Calculated properties

Compound	System	Functional	Final length of the W-O bond formed in the reaction [Å]	Final length of the H-O bond formed in the reaction [Å]
α-cristobalite SiO2(101) with 4.9 single silanols per nm²	reaction O-WF5* + MeOH → O-WF4(OMe)* + HF (co-reactant's ligand exchange; following O-H* + WF6 → O-WF5* + HF; the grafted W is bonded to one O of the surface), 1.63 nm² cell	r2SCAN+rVV10	1.81	0.97